PET-OMat-S (machine-learned potential) predicts that ZrTa₂Mo₂C₅ in C2/m, monoclinic (biaxially strained by +3% in the (100) plane) has a strain-induced change in total energy of 33.79 meV per atom and a direction-averaged in-plane stress σ_ip (positive for tension) of 15.12 GPa.
PET-MAD-S 1.6 (machine-learned potential) predicts that Sr₄CaZn in P4/mmm, tetragonal (biaxially strained by -3.6% in the (001) plane) has a strain-induced change in total energy of 10.04 meV per atom and a direction-averaged in-plane stress σ_ip (positive for tension) of -1.054 GPa.
PET-OMat-S (machine-learned potential) gives Pt₄NiCu₅ in P4/mmm, tetragonal (biaxially strained by +1% in the (001) plane) a strain-induced change in total energy of 0.834 meV per atom and a direction-averaged in-plane stress σ_ip (positive for tension) of 0.901 GPa.
CHGNet 0.3.0 (machine-learned potential) gives orthorhombic SrCuO₂ (-3.6% uniaxial strain parallel to [001]) a strain-induced change in total energy of 7.706 meV per atom and a uniaxial stress σ (positive in tension) of -4.996 GPa.